1. bare θ-TaN(0001), ending in Ta, ordered monolayer of the amine C10H6F17N (R-NH2 → RNH2*, R = 1H,1H,2H,2H-perfluorodecyl), 3.84 × 10¹⁴ molecules/cm², 2 per cell: rev-vdW-DF2 (remark: this kind of calculation missed its lab check) monolayer height, measured from the uncoated surface's highest atom to the molecules' highest atom with H omitted 15.5 Å
2. gas-phase dissociative ionization e⁻ + Mo(CO)5(SMe2) → Mo(CO)4(SMe2)⁺ + CO + 2 e⁻: B2GP-PLYP-D3(BJ)//ωB97X-D3(BJ) (remark: not checked against measurements) thermodynamic energy threshold E_thr at 0 K 9.14 eV
3. amorphous InGaZnO4 surface model (OH coverage = 6.9 nm⁻²), those unreacted O-H bonds that were held in place (4 per cell) around the step O-H* + Si(OEt)4 → O-Si(OEt)3* + EtOH, A_cell = 1.2 nm²: finite-field PBEsol (remark: not checked against measurements; one small patch, and a learned potential made the glass; the product may have lower forms; each bond is taken as a local mode) total IR intensity of their stretching modes after the reaction step (electric field normal to the surface) 50 km/mol
4. gas-phase ion-pair formation e⁻ + P(NEtMe)2(OH) → P(NEtMe)2⁺ + OH⁻ + e⁻: B2GP-PLYP-D3(BJ)//ωB97X-D3(BJ) (remark: not checked against measurements) thermodynamic energy threshold E_thr at 0 K 7.59 eV
5. rutile tin dioxide in P4_2/mnm, No. 136, point defect Tc_Sn, charge +1, spin 1, about C2h symmetry, nucleus: O with 3 Sn at 2.05 to 2.08 Å, 3.79 Å from the atom with the most spin, mean of 4 alike: HSE atomic p spin population ρp (PAW sphere) 0.007 electrons
6. one adsorbed Ir atom on the bare (110) surface of InP: rev-vdW-DF2 (remark: the same calculation in r2SCAN+rVV10 missed its lab check on barriers; the adatom is metastable, as it's lower once it enters or rearranges the surface; it may sink or react before it hops; it lies within the top layers, so is no ordinary adatom; probably depends on the cell's size) lowest-barrier direction's hop activation energy 0.957 eV
7. Cl-Si(100) surface (2×1, 1 Cl on each dimer atom), etch step Cl2(g) → Cl (held as an anion, near the surface but with no covalent bond to it) + Cl (on the site's neighbour Si and the site's own Si), with the surface's Si-Si (the named bond) parted (the first reaction of Cl2 near the Si-Si back bond of (*Ge)(*Si)SiCl2; once the site has reacted with 1 Cl2; Ge in place of one of the site's Si neighbours), 1.18 nm² slab model: transition-state theory on HSE06-D3(BJ)//r2SCAN+rVV10 (remark: r2SCAN+rVV10 missed its lab check on barriers; another bond may react more easily; includes the strain of a crowded layer) log base 10 of the number of barrier crossings per second per open site from the gas at 25 °C and 1 Torr -10.8, log base 10 of the number of barrier crossings per second per open site from the gas at 250 °C and 1 Torr -5.1, log base 10 of the number of barrier crossings per second per open site from the gas at 600 °C and 1 Torr -1.8, log10 of the rate constant in s⁻¹ for passage from the adsorbed state through the TS at 25 °C -4.2, log10 of the rate constant in s⁻¹ for passage from the adsorbed state through the TS at 250 °C 2.7
8. O vacancy with 2 added H atoms near the amorphous La2O3/amorphous SiO2 interface, d_int = 1.6 Å (in a-SiO2, from interface #1): TASK (remark: one site in one model; a metastable level in HSE06; the passivant doesn't stay bonded at the defect; its depth differs with its charge; the same calculation in HSE06 missed its lab check) (+2/+1) charge transition level above the VBM of amorphous La2O3 3.93 eV
9. In-Zn-O in the amorphous phase (In:Zn at. ratio 1:2), O atom (bonded to 1 In and 3 Zn; 3.27 Å from the defect) at an O vacancy (charge 0; the missing O was bonded to 1 In and 2 Zn; nearest metals Zn at 1.6 Å, Zn at 1.6 Å, In at 1.9 Å, Zn at 3.3 Å and Zn at 3.4 Å): HSE06 on r2SCAN geometries (remark: such values missed their lab check; a learned potential made the glass) oxygen-17 quadrupolar coupling C_Q -2.31 MHz
10. diamond (Fd-3m) with Ga on 1.56% of the C sites (2.8×10²¹ cm⁻³), periodic array of neutral dopants, at the undoped r2SCAN lattice, no spin-orbit coupling: r²SCAN (remark: not checked against measurements; its carriers are neither clearly free nor bound) change in CBM energy due to doping, with the host atom cores as reference 0.083 eV, unfolded spectral weight of the conduction band minimum 93 %, gallium character of the conduction band edge 2.7 %
11. gaseous WCl5(AsH3), name: (arsine)pentachlorotungsten: G0W0@ωB97X-D3(BJ)//ωB97X-D3(BJ) (remark: not checked against measurements) ionisation energy of occupied level 7, counted from the highest, degenerate levels grouped 12.8 eV, ionisation energy of occupied level 8, counted from the highest, degenerate levels grouped 13.1 eV, ionisation energy of occupied level 9, counted from the highest, degenerate levels grouped 13.4 eV, ionisation energy of occupied level 10, counted from the highest, degenerate levels grouped 13.7 eV, ionisation energy of occupied level 11, counted from the highest, degenerate levels grouped 13.9 eV, ionisation energy of occupied level 12, counted from the highest, degenerate levels grouped 14.3 eV
12. reaction SiF* → F* + Si* on Si-terminated tetragonal WSi2(112) precovered with 16.9 Si per nm², lateral cell area: 1.24 nm²: r2SCAN+rVV10//rev-vdW-DF2 (remark: the same calculation in rev-vdW-DF2 missed its lab check on clean surfaces' barriers; the surface itself rearranges; the layer rearranges into a lower form than its reference; the layer has a lower arrangement that the search missed; counts from the reactant's rearranged layer) ETS − EIS, with the adsorbed reactant as initial state 1.72 eV